Calculated properties

Q: What does LC-ωPBE-D3(BJ)/SMD//B3LYP-D4 with no outer waters give for the aqueous equilibrium [TiO(H2O)5]²⁺ + C7H6O3 ⇌ [Ti(C7H5O3)(OH)(H2O)3]²⁺ + 2 H2O (ligand, in any protonation state: salicylate) (remark: not checked against measurements, and ωB97M-V/SMD's mean absolute error on binding constants is 9.3 log units)?
A: The log10 equilibrium constant (25 °C) is -1.2.

Q: What does PBE0-D3(BJ)//ωB97X-D3(BJ) give for the gas-phase dissociative ionization e⁻ + Sc(NMe2)2(OH) → Sc(NMe2)(OH)⁺ + NMe2 + 2 e⁻ (remark: not checked against measurements)?
A: The thermodynamic threshold (T = 0 K) is 9.12 eV.